We ran HSE06 hybrid DFT on the Sc_Ga-V_N associate in wurtzite GaN (charge -1, spin 1, about Cs symmetry, nucleus: Ga with 3 N at 1.99 to 2.01 Å, 2.89 Å from the atom with the most spin, mean of 2 alike) (remark: the ground state is unsure) and found that its ⁶⁹Ga quadrupole coupling constant is -12.3 MHz, its asymmetry of the EFG tensor is 0.67, its N↑ − N↓ in the atom's Voronoi cell is 0.270 electrons, its atomic s spin population ρs (PAW sphere) is 0.074 electrons, its p-orbital spin population in the atom's PAW sphere is 0.077 electrons and its d-orbital spin population in the atom's PAW sphere is 0.012 electrons.

When the Mo_Ga defect in β-Ga2O3 (charge +2, spin 1/2, on the Ga site with 6 O at a mean 2.00 Å, about Cs symmetry, nucleus: Ga with 4 O at 1.81 to 1.89 Å, 3.37 Å from the atom with the most spin, mean of 2 alike) is calculated with r²SCAN on HSE06 geometries, the ⁶⁹Ga quadrupole coupling constant is 25.6 MHz and the N↑ − N↓ in the atom's Voronoi cell is 0.008 electrons.